At the HSE06 hybrid DFT level, tetragonal CaRuC in P4/nmm (in the CaFeC lattice) shows a theoretical bandgap energy of 0.00 eV.